Relaxed structures from a DFT study of the reaction Ge-Ge + HCl → Ge-Cl + H-Ge of one molecule with one Ge-Ge bond in amorphous GeSe

They can include metastable forms, forms that only their symmetry keeps from distorting, and reference structures, such as a clean host or a free molecule. Many lattices were held, and may come from another functional. Learned potentials proposed many of the starting structures, and made any amorphous part.

A cell of the film with the gas or its products, at a minimum along the reaction's path (1 Cl, 52 Ge, 1 H and 52 Se atoms), relaxed in r2SCAN+rVV10:
106
Lattice="14.0335 0.3894 -0.0384 0.3853 14.0946 -0.0545 -0.0326 -0.0548 14.224" pbc="T T T"
Ge 8.609 1.07 -0.024
Ge 6.947 4.567 -0.028
Se 0.384 7.58 0.082
Se 12.101 5.136 0.176
Ge 0.36 5.259 0.373
Ge 4.156 7.91 0.911
Ge 2.988 2.197 1.123
Se 8.836 5.794 1.15
Ge 4.321 11.822 1.125
Se 8.377 11.838 1.05
Se 6.573 8.215 1.36
Ge 10.489 10.984 1.815
Se 4.87 0.795 2.027
Ge 6.459 10.598 1.973
Se 12.965 1.746 2.204
Se 0.288 10.345 2.294
Se 8.198 1.942 2.364
Se 4.94 4.591 2.406
Se 1.219 4.599 2.486
Ge 0.579 8.025 2.466
Ge 9.356 4.021 2.582
Se 10.488 8.85 2.897
Ge 2.945 7.68 3.004
Ge 1.298 1.384 3.053
Se 11.338 12.708 3.188
Ge 11.708 3.479 3.27
Se 1.803 13.084 3.253
Ge 5.921 2.595 3.579
Ge 7.748 7.772 3.665
Se 3.584 9.853 3.674
Ge 13.321 5.265 3.893
H 3.607 12.957 3.979
Ge 12.965 11.219 4.197
Ge 3.888 5.79 4.257
Se 7.308 10.285 4.272
Cl 4.927 12.673 4.324
Ge 13.351 7.682 4.454
Se 8.34 4.733 4.644
Ge 11.518 9.311 5.144
Se 11.258 2.156 5.177
Se 5.703 7.062 5.34
Ge 0.681 12.362 5.301
Ge 5.184 9.495 5.429
Ge 1.216 1.726 5.503
Se 6.732 0.242 5.757
Se 0.233 3.966 5.972
Se 1.141 7.463 6.06
Ge 9.429 3.264 6.161
Se 3.386 1.711 6.398
Ge 2.361 5.354 6.371
Se 2.297 11.116 6.512
Ge 9.624 11.462 6.615
Se 13.88 0.564 6.713
Se 8.785 8.025 7.046
Se 10.465 13.945 7.118
Ge 8.154 1.384 7.177
Ge 5.849 12.758 7.225
Se 10.468 4.649 7.809
Se 6.525 4.822 7.853
Ge 4.507 9.06 7.965
Se 13.326 10.832 8.141
Ge 8.556 5.965 8.229
Ge 7.078 9.232 8.373
Se 7.823 11.572 8.405
Ge 2.586 12.43 8.518
Ge 11.052 11.106 8.705
Ge 2.862 0.975 8.761
Ge 3.593 5.98 8.805
Se 0.42 3.396 9.272
Se 5.242 0.111 9.357
Ge 7.164 1.587 9.463
Ge 10.767 13.461 9.464
Se 4.197 10.872 9.566
Se 3.829 3.724 9.847
Ge 0.487 11.824 9.803
Ge 6.199 3.842 10.089
Se 1.499 6.82 10.117
Ge 12.989 14.065 10.249
Se 5.355 7.318 10.504
Ge 8.342 8.822 10.501
Se 10.662 9.587 10.543
Se 8.817 6.371 10.617
Ge 13.493 2.2 10.665
Se 8.633 0.326 10.871
Ge 0.24 5.021 11.036
Se 11.391 3.263 11.319
Ge 6.641 5.682 11.8
Ge 3.279 8.025 11.821
Ge 11.832 5.682 11.897
Se 0.742 10.69 11.874
Ge 3.386 0.051 12.033
Ge 9.606 11.244 12.473
Se 12.217 13.908 12.52
Se 4.723 2.102 12.677
Se 7.822 9.48 12.657
Se 8.435 3.078 12.921
Se 1.605 3.946 12.929
Ge 0.185 1.887 13.066
Se 5.498 12.639 13.156
Se 3.908 6.203 13.471
Ge 13.59 12.184 13.713
Ge 11.814 2.467 13.862
Se 1.686 0.221 14.006
Se 3.527 9.843 14.004
Se 11.536 10.39 13.965
Ge 6.019 0.648 14.074

A cell of the film with the gas or its products, at a minimum along the reaction's path (1 Cl, 52 Ge, 1 H and 52 Se atoms), relaxed in r2SCAN+rVV10:
106
Lattice="14.0335 0.3894 -0.0384 0.3853 14.0946 -0.0545 -0.0326 -0.0548 14.224" pbc="T T T"
Ge 8.614 1.07 0.027
Ge 6.953 4.533 -0.001
Se 0.394 7.628 0.109
Se 12.104 5.189 0.188
Ge 0.364 5.303 0.386
Ge 4.648 11.594 0.821
Ge 4.161 7.914 0.976
Se 8.835 5.804 1.113
Ge 2.877 2.233 1.181
Se 8.298 11.911 1.265
Se 6.501 8.392 1.438
H 3.639 12.576 1.436
Se 4.805 0.866 2.026
Ge 10.427 11.021 1.951
Se 12.938 1.748 2.205
Se 0.339 10.4 2.343
Se 8.18 1.985 2.398
Se 4.938 4.641 2.434
Ge 6.425 10.807 2.391
Se 1.208 4.631 2.5
Ge 0.575 8.073 2.501
Ge 9.347 4.065 2.601
Se 10.488 8.874 2.986
Ge 1.272 1.318 3.07
Ge 2.933 7.715 3.066
Ge 11.702 3.496 3.272
Se 11.349 12.742 3.276
Se 1.982 13.099 3.356
Ge 5.887 2.622 3.59
Ge 7.573 7.528 3.63
Se 3.666 9.869 3.728
Ge 13.31 5.291 3.905
Cl 5.551 12.444 3.89
Ge 13.009 11.263 4.248
Ge 3.831 5.779 4.282
Ge 13.351 7.708 4.485
Se 7.446 9.949 4.49
Se 8.383 4.774 4.696
Se 11.277 2.172 5.186
Ge 11.551 9.358 5.202
Ge 0.751 12.401 5.303
Se 5.643 6.999 5.418
Ge 1.225 1.734 5.497
Ge 5.196 9.447 5.538
Se 6.863 0.214 5.645
Se 0.226 3.971 5.977
Se 1.149 7.476 6.089
Ge 9.452 3.266 6.189
Se 3.402 1.689 6.382
Ge 2.336 5.353 6.389
Se 2.313 11.127 6.565
Ge 9.667 11.475 6.587
Se 13.902 0.584 6.726
Ge 5.838 12.781 6.985
Se 8.781 8.001 7.12
Se 10.483 13.97 7.147
Ge 8.162 1.389 7.172
Se 10.472 4.628 7.873
Se 6.537 4.801 7.895
Ge 4.484 9.04 8.046
Se 13.298 10.853 8.199
Ge 8.561 5.945 8.296
Se 7.764 11.572 8.273
Ge 7.064 9.23 8.404
Ge 2.569 12.42 8.585
Ge 2.864 0.97 8.749
Ge 11.017 11.119 8.739
Ge 3.615 5.952 8.799
Se 5.617 14.149 9.164
Se 0.407 3.404 9.28
Ge 7.129 1.549 9.437
Ge 10.747 13.471 9.487
Se 4.205 10.88 9.614
Se 3.82 3.701 9.855
Ge 0.455 11.823 9.88
Ge 6.19 3.796 10.113
Se 1.528 6.811 10.122
Ge 12.96 14.078 10.302
Se 5.364 7.277 10.55
Ge 8.299 8.848 10.562
Se 10.616 9.642 10.625
Ge 13.461 2.221 10.673
Se 8.801 6.387 10.681
Se 8.566 0.271 10.868
Ge 0.24 5.027 11.049
Se 11.375 3.309 11.34
Ge 6.637 5.629 11.832
Ge 3.278 7.973 11.82
Ge 11.839 5.73 11.911
Se 0.575 10.647 11.947
Ge 3.354 0.096 12.001
Ge 9.574 11.266 12.511
Se 4.764 2.078 12.611
Se 12.16 13.964 12.566
Se 7.803 9.482 12.736
Se 8.442 3.052 12.935
Se 1.603 3.972 12.94
Ge 0.169 1.92 13.065
Se 5.548 12.659 13.081
Se 3.906 6.213 13.53
Ge 13.511 12.235 13.799
Ge 11.802 2.502 13.876
Se 1.681 0.25 13.98
Ge 6.014 0.702 14.121
Se 3.328 9.836 14.069
Se 11.46 10.457 14.077

A cell of the film after the reaction (1 Cl, 52 Ge, 1 H and 52 Se atoms), relaxed in r2SCAN+rVV10:
106
Lattice="14.0335 0.3894 -0.0384 0.3853 14.0946 -0.0545 -0.0326 -0.0548 14.224" pbc="T T T"
Ge 8.608 1.076 0.001
Ge 6.956 4.533 0.002
Se 0.393 7.634 0.101
Se 12.095 5.196 0.164
Ge 0.355 5.308 0.373
Ge 4.644 11.604 0.815
Ge 4.181 7.912 0.982
Se 8.83 5.804 1.13
Ge 2.877 2.242 1.189
Se 8.289 11.925 1.266
Se 6.517 8.407 1.442
H 3.62 12.574 1.425
Se 4.806 0.866 2.02
Ge 10.414 11.03 1.95
Se 12.935 1.749 2.202
Se 0.343 10.4 2.349
Se 8.181 1.978 2.382
Se 4.919 4.629 2.448
Ge 6.417 10.825 2.398
Se 1.198 4.634 2.486
Ge 0.579 8.071 2.492
Ge 9.344 4.056 2.604
Se 10.474 8.876 2.977
Ge 1.267 1.319 3.072
Ge 2.936 7.717 3.063
Ge 11.696 3.489 3.275
Se 11.345 12.739 3.285
Se 1.973 13.099 3.357
Ge 5.894 2.614 3.591
Ge 7.608 7.557 3.631
Se 3.664 9.871 3.727
Ge 13.303 5.288 3.895
Cl 5.526 12.455 3.901
Ge 3.829 5.786 4.29
Ge 13.005 11.256 4.251
Ge 13.343 7.706 4.467
Se 7.439 9.974 4.499
Se 8.368 4.756 4.697
Se 11.275 2.172 5.194
Ge 11.543 9.348 5.196
Ge 0.747 12.399 5.308
Se 5.654 6.999 5.409
Ge 1.225 1.731 5.499
Ge 5.191 9.443 5.538
Se 6.86 0.216 5.661
Se 0.224 3.974 5.968
Se 1.134 7.483 6.078
Ge 9.449 3.265 6.198
Se 3.402 1.693 6.382
Ge 2.322 5.364 6.388
Se 2.317 11.125 6.564
Ge 9.665 11.483 6.589
Se 13.904 0.584 6.732
Ge 5.844 12.777 7.005
Se 8.789 7.996 7.121
Ge 8.16 1.391 7.188
Se 10.483 13.972 7.164
Se 10.476 4.629 7.878
Se 6.543 4.807 7.909
Ge 4.487 9.029 8.047
Se 13.299 10.854 8.183
Ge 8.569 5.946 8.307
Se 7.769 11.568 8.283
Ge 7.068 9.224 8.399
Ge 2.575 12.409 8.588
Ge 2.865 0.97 8.748
Ge 11.022 11.114 8.737
Ge 3.616 5.951 8.789
Se 5.619 14.155 9.177
Se 0.417 3.388 9.273
Ge 7.134 1.552 9.458
Ge 10.754 13.463 9.503
Se 4.206 10.869 9.618
Se 3.822 3.702 9.848
Ge 0.459 11.799 9.882
Ge 6.19 3.803 10.126
Se 1.53 6.807 10.111
Ge 12.973 14.062 10.311
Se 5.366 7.292 10.569
Ge 8.298 8.852 10.561
Se 10.628 9.622 10.615
Ge 13.474 2.207 10.671
Se 8.798 6.389 10.695
Se 8.563 0.254 10.88
Ge 0.244 5.02 11.034
Se 11.381 3.288 11.325
Ge 6.635 5.64 11.844
Ge 3.271 7.962 11.833
Ge 11.837 5.713 11.88
Se 0.551 10.602 11.938
Ge 3.341 0.113 11.999
Ge 9.619 11.268 12.478
Se 4.749 2.099 12.61
Se 12.187 13.96 12.58
Se 7.808 9.526 12.723
Se 8.45 3.069 12.927
Se 1.6 3.977 12.932
Ge 0.169 1.921 13.066
Se 5.536 12.674 13.072
Se 3.909 6.203 13.547
Ge 13.531 12.214 13.803
Ge 11.8 2.505 13.869
Se 1.68 0.255 13.984
Ge 6.004 0.719 14.11
Se 3.342 9.828 14.065
Se 11.469 10.458 14.085

A cell of the film with the gas or its products, at a minimum along the reaction's path (1 Cl, 52 Ge, 1 H and 52 Se atoms), relaxed in r2SCAN+rVV10:
106
Lattice="14.0916 0.0484 0.2731 0.0524 14.2498 0.4409 0.2779 0.4466 14.1601" pbc="T T T"
Se 6.065 2.269 0.326
Se 13.555 0.618 0.432
Se 2.871 1.591 0.391
Ge 0.769 6.441 0.83
Ge 0.693 2.5 0.872
Ge 3.331 6.775 0.863
Se 8.597 13.655 0.964
Ge 8.075 3.441 1.224
Se 2.189 10.795 1.397
Se 11.401 3.344 1.788
Ge 8.763 1.164 2.048
Ge 3.402 8.923 2.338
Ge 4.552 1.579 2.402
Ge 8.549 11.695 2.458
Se 4.569 13.363 2.618
Se 3.618 5.227 2.841
Ge 5.985 6.439 2.881
Ge 13.154 6.582 2.957
Se 12.627 8.897 3.015
Se 5.546 9.864 2.969
Ge 10.923 1.453 3.195
Se 0.511 2.655 3.24
Se 0.665 13.121 3.191
Se 7.398 4.333 3.5
Se 8.797 8.02 3.472
Ge 11.502 4.864 3.595
Ge 6.591 12.858 3.75
Ge 13.239 0.652 3.778
Se 7.3 0.844 3.992
Se 10.392 12.506 3.979
Ge 9.27 5.787 4.179
Se 2.326 8.507 4.551
Se 0.207 5.953 4.793
Se 3.076 0.812 5.108
Ge 3.212 6.164 5.231
Se 5.738 6.814 5.349
Ge 12.046 8.929 5.345
Ge 5.765 9.365 5.268
Se 10.305 2.112 5.399
Ge 12.786 3.904 5.538
Ge 8.272 9.276 5.497
Ge 1.358 13.295 5.464
Ge 10.304 10.72 5.562
Se 13.438 0.23 6.129
Se 13.827 10.385 6.129
Se 6.219 12.246 6.095
Ge 9.043 14.168 6.196
Ge 3.571 9.667 6.357
Ge 9.078 5.809 6.621
Ge 1.663 2.271 6.816
Ge 13.049 7.201 6.97
Ge 2.582 11.855 7.098
Ge 4.397 13.596 7.071
Se 11.388 5.272 7.257
Se 8.919 8.042 7.429
Se 7.326 0.85 7.74
Se 3.675 3.67 7.74
Se 10.571 11.709 7.738
Ge 7.578 4.187 7.884
Se 3.941 8.276 8.214
Ge 12.83 10.944 8.206
Ge 1.887 6.858 8.395
Se 1.769 0.521 8.664
Se 11.015 0.442 8.768
Ge 4.795 0.557 8.797
Ge 0.998 11.31 8.966
Se 13.602 3.577 9.16
Ge 9.574 3.886 9.439
Ge 8.743 0.528 9.546
Ge 0.774 8.853 9.531
Se 12.428 8.971 9.535
Se 6.716 5.842 9.59
Se 4.894 12.337 9.701
Ge 11.56 2.53 9.779
Ge 2.977 3.841 9.977
Ge 1.064 2.224 10.182
Ge 9.205 9.639 10.404
Se 10.502 5.773 10.625
Se 2.631 6.046 10.654
Ge 8.529 7.142 10.76
Se 6.766 9.682 11.008
Se 8.427 2.422 11.151
Se 8.709 12.818 11.313
Se 4.601 2.77 11.398
Ge 0.857 12.033 11.38
Ge 6.454 12.014 11.397
Ge 6.662 4.222 11.567
Ge 1.148 9.602 11.879
Se 12.92 13.214 12.123
Ge 13.661 1.158 12.211
Se 11.655 2.365 12.152
Se 3.483 9.523 12.293
Se 2.506 13.35 12.432
Ge 12.064 7.749 12.488
Se 10.431 9.72 12.663
H 6.5 9.361 12.897
Se 7.786 6.627 13.073
Ge 9.668 4.906 13.341
Ge 3.651 11.586 13.526
Se 0.683 4.85 13.636
Se 5.813 12.626 13.613
Ge 4.335 4.077 13.69
Se 13.944 8.772 14.035
Cl 6.259 9.264 14.269
Ge 9.173 8.364 14.443
Se 11.081 6.632 14.538

A cell of the film after the reaction (1 Cl, 52 Ge, 1 H and 52 Se atoms), relaxed in r2SCAN+rVV10:
106
Lattice="14.0916 0.0484 0.2731 0.0524 14.2498 0.4409 0.2779 0.4466 14.1601" pbc="T T T"
Se 2.897 1.527 0.342
Se 6.101 2.223 0.335
Se 13.57 0.605 0.403
Se 10.533 6.535 0.533
Ge 0.739 2.459 0.844
Ge 0.533 6.354 0.84
Se 8.64 13.721 0.921
Ge 8.035 3.489 1.24
Se 2.283 10.692 1.198
Ge 2.921 6.739 1.35
Se 11.459 3.432 1.714
Ge 8.811 1.221 2.016
Ge 3.758 8.987 1.997
Ge 4.529 1.577 2.384
Ge 8.588 11.763 2.412
Se 4.565 13.361 2.667
Se 3.665 5.141 2.948
Ge 6.061 6.515 2.929
Ge 13.032 6.621 2.996
Se 12.614 8.953 2.976
Se 5.724 9.911 3.024
Ge 11.01 1.496 3.095
Se 0.58 2.651 3.204
Se 0.787 13.131 3.159
Se 8.794 7.992 3.424
Se 7.365 4.348 3.528
Ge 11.464 4.85 3.6
Ge 13.315 0.647 3.71
Ge 6.63 12.895 3.727
Se 7.367 0.87 3.971
Se 10.41 12.573 3.977
Ge 9.255 5.775 4.188
Se 2.438 8.58 4.468
Se 0.257 5.985 4.689
Se 3.171 0.789 5.198
Se 10.419 2.08 5.331
Ge 3.272 6.306 5.32
Ge 12.09 8.982 5.316
Ge 5.794 9.495 5.349
Se 5.795 6.867 5.381
Ge 8.297 9.274 5.447
Ge 12.864 3.954 5.504
Ge 10.317 10.735 5.532
Ge 1.419 13.304 5.455
Se 13.474 0.241 6.06
Se 13.862 10.448 6.059
Se 6.291 12.257 6.069
Ge 9.16 14.143 6.094
Ge 3.519 9.634 6.337
Ge 9.119 5.829 6.626
Ge 1.719 2.296 6.814
Ge 13.117 7.243 6.915
Ge 2.587 11.825 7.102
Ge 4.431 13.526 7.142
Se 11.455 5.32 7.224
Se 8.982 8.075 7.384
Se 10.591 11.761 7.691
Se 7.397 0.797 7.801
Se 3.741 3.628 7.756
Ge 7.633 4.187 7.871
Se 3.901 8.176 8.148
Ge 12.835 10.945 8.136
Ge 1.835 6.798 8.42
Se 1.664 0.529 8.616
Se 11.07 0.579 8.729
Ge 5.056 0.331 8.888
Ge 0.971 11.29 8.946
Se 13.649 3.69 9.185
Se 12.391 8.909 9.346
Ge 9.598 3.958 9.464
Se 6.701 5.84 9.541
Ge 0.713 8.829 9.49
Ge 8.835 0.594 9.612
Se 5.373 12.121 9.698
Ge 11.608 2.644 9.787
Ge 3.022 3.808 9.978
Ge 1.075 2.232 10.152
Ge 9.13 9.69 10.326
Se 10.477 5.877 10.604
Se 2.685 6.018 10.659
Ge 8.481 7.198 10.696
Se 8.474 2.518 11.187
Ge 0.81 12.076 11.33
Se 4.67 2.743 11.378
Se 8.932 12.941 11.449
Ge 6.671 4.282 11.557
Ge 6.712 12.079 11.604
Ge 1.082 9.641 11.808
Se 7.126 9.773 11.797
Se 3.444 9.656 11.877
Se 12.893 13.271 12.101
Ge 13.663 1.204 12.182
Se 11.686 2.457 12.16
Se 2.522 13.39 12.284
Se 10.666 9.648 12.375
Ge 12.115 7.569 12.61
Se 7.691 6.768 13.03
Ge 3.687 11.593 13.308
Ge 9.615 5.128 13.47
Se 0.768 4.82 13.587
Ge 4.387 4.013 13.65
Se 5.76 12.765 13.662
Se 13.99 8.773 14.052
Ge 8.899 8.858 14.055
H 3.936 6.796 14.214
Cl 5.505 9.199 14.375

A cell of the film after the reaction (1 Cl, 52 Ge, 1 H and 52 Se atoms), relaxed in r2SCAN+rVV10:
106
Lattice="14.0916 0.0484 0.2731 0.0524 14.2498 0.4409 0.2779 0.4466 14.1601" pbc="T T T"
Se 13.503 0.576 0.398
Se 2.818 1.523 0.392
Se 5.996 2.163 0.375
Se 10.542 6.42 0.442
Ge 0.752 6.43 0.73
Ge 3.291 6.804 0.674
Ge 0.637 2.468 0.819
Se 8.604 13.642 0.91
Cl 11.652 11.704 0.961
Ge 8.032 3.353 1.203
Se 2.045 10.808 1.362
Se 11.353 3.375 1.71
Ge 8.785 1.084 2.003
Ge 9.65 11.573 1.974
Ge 3.315 8.909 2.159
Ge 4.417 1.627 2.423
Se 5.546 9.739 2.603
Se 3.625 5.24 2.655
Ge 6.013 6.376 2.67
Se 4.41 13.355 2.793
Ge 13.175 6.563 2.906
Se 12.671 8.882 2.975
Ge 10.941 1.471 3.128
Se 0.508 2.68 3.187
Se 0.708 13.178 3.192
Se 8.879 8.001 3.345
H 7.387 12.072 3.339
Se 7.393 4.291 3.439
Ge 11.498 4.862 3.542
Ge 13.245 0.685 3.753
Se 7.335 0.837 4.04
Ge 6.348 12.991 4.003
Ge 9.262 5.777 4.122
Se 10.525 12.64 4.165
Se 2.32 8.467 4.403
Se 0.222 5.923 4.732
Ge 5.774 9.265 4.936
Ge 3.221 6.123 5.059
Se 5.759 6.788 5.141
Se 3.151 0.807 5.278
Se 10.293 2.108 5.336
Ge 12.089 8.909 5.304
Ge 8.274 9.285 5.323
Ge 12.774 3.912 5.504
Ge 1.368 13.353 5.472
Ge 10.335 10.7 5.564
Se 13.431 0.281 6.105
Ge 3.627 9.669 6.143
Se 13.841 10.4 6.064
Se 6.18 12.207 6.228
Ge 9.142 14.126 6.17
Ge 9.029 5.814 6.565
Ge 1.687 2.31 6.838
Ge 13.068 7.175 6.942
Ge 2.544 11.788 7.016
Se 11.353 5.298 7.209
Se 8.772 8.057 7.308
Ge 4.333 13.505 7.257
Se 3.737 3.59 7.765
Ge 7.557 4.142 7.822
Se 10.577 11.606 7.787
Se 7.251 0.747 7.892
Se 4.042 8.309 8.021
Ge 12.859 10.876 8.174
Ge 1.984 6.874 8.313
Se 1.581 0.555 8.645
Se 10.912 0.563 8.736
Ge 1.019 11.257 8.914
Se 13.525 3.694 9.188
Se 12.501 8.859 9.439
Ge 9.491 3.95 9.457
Se 6.532 5.747 9.508
Ge 0.837 8.818 9.5
Ge 4.998 14.519 9.465
Ge 8.703 0.565 9.686
Ge 11.496 2.629 9.797
Se 5.264 12.047 9.851
Ge 2.947 3.819 9.96
Ge 0.977 2.274 10.156
Ge 8.729 9.665 10.423
Se 10.276 5.942 10.537
Se 2.681 6.062 10.583
Ge 8.218 7.157 10.723
Se 8.375 2.532 11.217
Ge 0.843 12.041 11.292
Se 4.528 2.701 11.402
Ge 6.523 4.235 11.553
Se 8.794 12.922 11.553
Ge 6.568 12.068 11.786
Ge 1.127 9.602 11.863
Se 12.92 13.281 11.888
Ge 13.605 1.182 12.172
Se 11.581 2.366 12.155
Se 6.944 9.775 12.169
Se 10.502 9.537 12.278
Se 3.484 9.568 12.315
Se 2.511 13.376 12.293
Ge 12.052 7.501 12.493
Se 7.566 6.701 13.097
Ge 9.528 5.06 13.396
Ge 3.55 11.654 13.533
Se 0.692 4.809 13.557
Ge 4.302 4.002 13.675
Se 5.657 12.744 13.882
Se 13.891 8.742 13.982
Ge 8.923 8.739 14.109

A cell of the film with the gas or its products, at a minimum along the reaction's path (1 Cl, 52 Ge, 1 H and 52 Se atoms), relaxed in r2SCAN+rVV10:
106
Lattice="14.0916 0.0484 0.2731 0.0524 14.2498 0.4409 0.2779 0.4466 14.1601" pbc="T T T"
Se 13.556 0.622 0.42
Se 2.869 1.569 0.426
Se 6.04 2.248 0.385
Se 10.607 6.447 0.455
Ge 3.352 6.848 0.709
Ge 0.691 2.509 0.847
Ge 0.81 6.465 0.755
Cl 11.941 11.671 0.906
Se 8.551 13.673 1.048
Ge 8.063 3.443 1.221
Se 2.082 10.853 1.4
Se 11.391 3.419 1.747
Ge 8.761 1.196 2.1
Ge 3.359 8.959 2.19
H 11.655 11.847 2.163
Ge 4.497 1.64 2.461
Se 5.592 9.795 2.633
Ge 8.49 11.758 2.59
Se 3.676 5.284 2.691
Ge 6.049 6.442 2.696
Se 4.514 13.397 2.824
Ge 13.242 6.583 2.942
Se 12.736 8.903 3.013
Ge 10.954 1.527 3.173
Se 0.53 2.713 3.216
Se 0.727 13.214 3.209
Se 8.954 8.056 3.391
Se 7.431 4.372 3.46
Ge 11.548 4.902 3.578
Ge 13.267 0.724 3.779
Ge 6.587 12.944 3.877
Se 7.338 0.912 4.088
Se 10.362 12.603 4.107
Ge 9.317 5.83 4.152
Se 2.367 8.508 4.433
Se 0.279 5.95 4.772
Ge 5.82 9.353 4.974
Ge 3.289 6.177 5.094
Se 5.811 6.859 5.166
Se 3.181 0.851 5.278
Ge 12.132 8.945 5.334
Se 10.351 2.172 5.393
Ge 8.313 9.318 5.369
Ge 12.808 3.945 5.545
Ge 1.403 13.391 5.49
Ge 10.363 10.721 5.611
Se 13.462 0.31 6.129
Se 13.891 10.436 6.084
Ge 3.665 9.714 6.168
Se 6.276 12.256 6.185
Ge 9.115 14.228 6.26
Ge 9.079 5.859 6.596
Ge 1.738 2.356 6.855
Ge 13.121 7.214 6.97
Ge 2.61 11.841 7.028
Se 11.401 5.345 7.245
Ge 4.426 13.536 7.211
Se 8.817 8.096 7.356
Se 3.781 3.641 7.785
Se 10.647 11.68 7.801
Se 7.3 0.835 7.908
Ge 7.596 4.202 7.857
Se 4.09 8.36 8.048
Ge 12.923 10.926 8.196
Ge 2.035 6.92 8.343
Se 1.641 0.604 8.668
Se 10.953 0.633 8.772
Ge 1.089 11.303 8.932
Ge 4.958 0.317 8.997
Se 13.57 3.752 9.227
Ge 9.529 4.018 9.492
Se 6.564 5.808 9.54
Ge 0.897 8.867 9.527
Se 12.56 8.917 9.469
Ge 8.744 0.637 9.715
Ge 11.536 2.697 9.836
Se 5.3 12.11 9.875
Ge 3.001 3.865 9.985
Ge 1.027 2.323 10.178
Ge 8.76 9.742 10.464
Se 10.302 6.023 10.555
Se 2.735 6.106 10.612
Ge 8.238 7.231 10.752
Se 8.415 2.599 11.248
Ge 0.896 12.084 11.312
Se 4.578 2.747 11.424
Ge 6.557 4.298 11.591
Se 8.82 13.005 11.589
Ge 6.591 12.149 11.821
Ge 1.185 9.646 11.892
Se 12.968 13.334 11.877
Ge 13.654 1.229 12.196
Se 11.628 2.416 12.192
Se 6.998 9.863 12.227
Se 10.555 9.57 12.299
Se 2.542 13.429 12.333
Se 3.541 9.627 12.354
Ge 12.107 7.533 12.499
Se 7.612 6.772 13.133
Ge 9.561 5.115 13.406
Se 0.731 4.849 13.587
Ge 3.592 11.713 13.576
Ge 4.327 4.055 13.702
Se 5.683 12.836 13.919
Se 13.948 8.771 14.002
Ge 9.007 8.773 14.155

A cell of the film with the gas or its products, at a minimum along the reaction's path (1 Cl, 52 Ge, 1 H and 52 Se atoms), relaxed in r2SCAN+rVV10:
106
Lattice="14.0916 0.0484 0.2731 0.0524 14.2498 0.4409 0.2779 0.4466 14.1601" pbc="T T T"
Se 13.907 0.54 0.329
Se 6.12 2.204 0.4
Se 3.02 1.593 0.473
Cl 10.761 0.426 0.605
Ge 0.812 6.421 0.711
Ge 3.341 6.827 0.672
Ge 0.833 2.49 0.859
Se 7.895 13.215 1.056
Ge 8.199 3.36 1.175
Se 2.024 10.795 1.371
Ge 8.767 0.897 1.577
Se 11.278 3.332 1.904
Ge 3.3 8.906 2.173
Ge 4.628 1.55 2.538
Se 3.693 5.248 2.643
Se 5.565 9.675 2.571
Ge 6.095 6.361 2.653
Ge 8.329 11.512 2.761
Ge 13.249 6.579 2.888
Se 12.712 8.893 2.946
Se 4.509 13.309 2.9
H 9.937 0.729 3.041
Se 0.63 2.758 3.224
Se 0.777 13.236 3.245
Se 7.526 4.265 3.423
Se 8.948 7.985 3.351
Ge 11.117 1.641 3.552
Ge 11.561 4.939 3.619
Ge 13.414 0.776 3.894
Se 10.387 12.426 3.899
Se 7.333 0.862 4.027
Ge 6.578 12.886 3.999
Ge 9.328 5.79 4.166
Se 2.366 8.452 4.439
Se 0.31 5.954 4.705
Ge 5.828 9.245 4.914
Ge 3.294 6.103 5.052
Se 5.829 6.764 5.125
Se 3.341 0.789 5.314
Ge 12.129 8.948 5.274
Ge 8.316 9.282 5.306
Ge 10.356 10.705 5.515
Ge 1.535 13.384 5.51
Ge 12.852 4.018 5.572
Se 10.273 2.193 5.659
Se 13.873 10.478 5.988
Ge 3.705 9.666 6.148
Se 13.64 0.334 6.223
Se 6.31 12.164 6.304
Ge 8.957 14.188 6.265
Ge 9.133 5.845 6.605
Ge 1.881 2.301 6.855
Ge 13.188 7.293 6.919
Ge 2.64 11.777 7.05
Se 11.482 5.436 7.263
Se 8.765 8.076 7.325
Ge 4.484 13.439 7.289
Se 10.637 11.691 7.705
Se 3.914 3.602 7.806
Ge 7.666 4.133 7.795
Se 7.369 0.799 7.911
Se 4.115 8.323 8.041
Ge 12.89 10.911 8.099
Ge 2.075 6.863 8.316
Se 1.818 0.542 8.678
Se 11.077 0.506 8.862
Ge 1.023 11.266 8.894
Se 13.691 3.628 9.044
Se 12.51 8.874 9.344
Ge 9.591 3.913 9.435
Ge 0.848 8.815 9.45
Se 6.596 5.689 9.51
Ge 5.053 14.472 9.501
Ge 8.834 0.525 9.708
Ge 11.65 2.652 9.763
Se 5.335 12.013 9.904
Ge 3.069 3.847 9.98
Ge 1.113 2.277 10.129
Ge 8.764 9.665 10.447
Se 10.314 5.93 10.53
Se 2.779 6.085 10.604
Ge 8.241 7.142 10.701
Se 8.518 2.484 11.204
Ge 0.824 12.037 11.286
Se 4.613 2.721 11.457
Ge 6.645 4.18 11.57
Se 8.835 12.912 11.611
Ge 1.111 9.581 11.813
Ge 6.602 12.053 11.863
Se 11.816 2.601 12.123
Se 12.952 13.302 12.109
Ge 13.74 1.253 12.171
Se 7.02 9.759 12.241
Se 2.565 13.309 12.23
Se 3.456 9.495 12.295
Se 10.578 9.47 12.258
Ge 12.137 7.434 12.429
Se 7.619 6.674 13.091
Ge 9.567 5.019 13.271
Ge 3.509 11.572 13.508
Se 0.717 4.79 13.591
Ge 4.442 4.059 13.735
Se 13.916 8.699 13.944
Se 5.588 12.659 13.945
Ge 9.026 8.665 14.109
Se 10.922 6.729 14.517
